Computed values

r2SCAN+rVV10 with HSE06 band edges run on cubic GaAs (110)/β-KBiS2 (10-14) interface finished: valence offset (film less substrate) = 1.48 eV, conduction offset (film less substrate) = 1.10 eV
r2SCAN+rVV10 run on fluorite ThO2 (110) deposited on cubic IrP3 (110) finished: work of separation = 1.36 J/m², shortest distance across = 2.07 Å, interface dipole = -2.17 eV
DFT-r2SCAN run on orthorhombic Ni1 Pr3 Te1 in Cmcm, No. 63 finished: density = 6.43 g/cm³, energy above competing phases = 130 meV/atom, states at Fermi level = 0.69 per eV per atom
r2SCAN+rVV10 run on cubic MgAu (111) deposited on C15 LuIr2 (111) finished: work of separation = 2.93 J/m², shortest distance across = 2.62 Å, contact potential = 0.368 eV
HSE06+SOC run on In0.375Al0.375Ga0.25As0.0625P0.8125Sb0.125/InP heterostructure, coherently strained to (001)-oriented InP finished: electron barrier from the first layer into the second = -0.400 eV, hole barrier from the first layer into the second = 0.361 eV, calculated first layer's gap = 1.42 eV, calculated second layer's gap = 1.38 eV
r2SCAN+rVV10 run on rhombohedral C1 Sc5 in R-3m, No. 166 finished: work of adhesion to Cu(111) by r2SCAN+rVV10 = 3.31 J/m², wetting ratio with Cu(111) by r2SCAN+rVV10 = 0.888
r2SCAN+rVV10 run on cubic CoSi2 (110) deposited on cubic Ho2O3 (110) (remark: this method failed a lab check: work of separation) finished: work of separation = 1.57 J/m²
r2SCAN+rVV10 run on α-SrTa2O6 (100) deposited on trigonal Si3N4 (10-10) finished: work of separation = 3.12 J/m², shortest distance across = 1.66 Å, interface dipole = -2.62 eV